DFT results

Formula  Space group  Case  Method  Remark  Calculated E_gap [eV]  experimental value
monoclinic Fe2Mn2PdPt  P2/m  -  vdW-DF-cx  not the ground state  0.00  -
tetragonal Co4NbV3  I4/mmm  -  AM05  -  0.00  -
ferroelectric orthorhombic HfO2  -  at 5 GPa  DSH  -  6.99  HfO2 (phase not stated) at ambient pressure: band gap = 5.8 eV
ScAl2B2N5  Imm2  -  SCAN  -  2.09  -